[r2SCAN+rVV10] one H2 molecule on free-standing monolayer h-BN with a four-atom hole (one N and its three neighbours) whose 6 rim atoms each carry one H, in its physisorption well: calculated band gap at Γ for a periodic sheet of 74 atoms = 5.10 eV
[PBE0-D3(BJ)/SMD//B3LYP-D4 with no outer waters] binding of F⁻ to [ScF₃(H₂O)₃] in water to give [ScF₄(H₂O)₂]⁻ and H₂O (remark: the same calculation in ωB97M-V/SMD missed its lab check; the method's mean absolute error on like measurements is 8.8 log units): log10 of the stability constant at 25 °C = 14.6
[RPBE-D3//r2SCAN+rVV10] Ru(acac)3 adsorbed on hydroxylated monoclinic HfO2(-111), with 2.3 terminal OH and 2.3 bridging OH per nm², coverage 0.57 per nm², intact (remark: not checked against measurements; partly dissociated, with a bond stretched by over 18%): adsorption energy (negative if bound) = -1.71 eV
[optB88-vdW//rev-vdW-DF2] reaction Ru(PhEt)(chd)* → Ru(cyclo[C(CHCH3)CHCHCHCHCH])(chd)* + H* on Ru(0001) precovered with 7.5 O per nm², 1.59 nm² cell, PhEt: ethylbenzene, chd: 1,3-cyclohexadiene (remark: the same calculation in rev-vdW-DF2 missed its lab check on clean surfaces' barriers): activation barrier relative to the adsorbed reactant = 0.45 eV, ΔE_a,app (covered − clean), with gas-phase reference states = 0.43 eV
[harmonic transition-state theory on optB88-vdW//rev-vdW-DF2] reaction Mo(acac)* + O* → Mo(CH3C(O)CHC(CH2)O)* + OH* on Mo(111), acac: acetylacetonate (remark: the same calculation in rev-vdW-DF2 missed its lab check on barriers): log10 of the forward rate constant in s⁻¹ at 200 °C, per site at unit coverages = 4.7, log10 of the forward rate constant in s⁻¹ at 300 °C, per site at unit coverages = 6.0, log10 of the forward rate constant in s⁻¹ at 400 °C, per site at unit coverages = 7.0, log10 of the backward rate constant in site⁻¹ s⁻¹ at 300 °C and unit coverages = 6.2
[transition-state theory on r2SCAN+rVV10] GaN(10-10), with one OH on each top Ga and one H on each top N, etch step *Ga + *OH + HF(g) → *Ga-F + H2O(g) (HF turning OH into H2O), 0.99 nm² cell (remark: not checked against measurements; the products lie above the transition state): log10 of the rate constant in s⁻¹ for reaction from the adsorbed state at 25 °C = 9.6, log10 of the rate constant in s⁻¹ for reaction from the adsorbed state at 250 °C = 10.7, log10 of the rate constant in s⁻¹ for reaction from the adsorbed state at 600 °C = 11.3
[binary-encounter-Bethe (BEB) theory on Hartree-Fock orbitals with an ωB97M-V threshold] gaseous SnH3(SiH3), name: trihydrido(silyl)tin (remark: not checked against measurements): electron-impact TICS at 100 eV = 8.76 Å², electron-impact TICS at 200 eV = 6.35 Å², electron-impact TICS at 500 eV = 3.47 Å², electron-impact TICS at 1000 eV = 2.04 Å²
[RPBE + dilute-defect thermodynamics] NbSi2 [P6222], Si vacancy (remark: the same calculation in r2SCAN missed its lab check on diffusion in compounds): apparent defect formation energy at 300 °C, stoichiometric composition = 2.21 eV, effective formation energy at 300 °C with 0.2 at.% excess Nb = 1.13 eV, effective formation energy at 300 °C with 0.2 at.% excess Si = 3.24 eV
[transition-state theory on HSE06-D3(BJ)//r2SCAN+rVV10] OH-terminated amorphous Al₂O₃ (7.2 OH nm⁻²), reaction C2H2N3* + H* → triazole at a full inhibitor layer of 1,2,4-triazole (bound by triazole + OH* → C2H2N3* + H2O; 2.7 per nm²), 1.11 nm² cell (remark: r2SCAN+rVV10 missed its lab check on layers' densities and losses; one patch of a glass that a learned potential made; the slab has a lower form; with estimated vibrations): log10 of the forward rate coefficient in s⁻¹ at 250 °C = -10.7
[transition-state theory on r2SCAN-D4//PBE0-D3(BJ)] the gas-phase reaction Y(EtCp)3 + HF → Y(EtCp)2F + EtCpH (remark: not checked against measurements; the reactants first form a complex; the barrier from the reactants' complex may be much higher; at the collision or kT/h limit): lg(k′/s⁻¹) at 200 °C and 100 Pa coreactant partial pressure, pseudo-first-order = 6.9
[HSE06-D3//r2SCAN+rVV10] acetic acid adsorbed on 4H-SiC(0001), with one OH on each top Si atom, coverage 1.02 per nm², intact (remark: not checked against measurements; an idealized termination): adsorption energy (negative if bound) = -0.61 eV
[ωB97M-V/SMD//B3LYP-D4 with 12 explicit outer waters] aqueous [PtCl6]²⁻, octahedral, singlet: total outer-water charge (IAO) = -0.27 e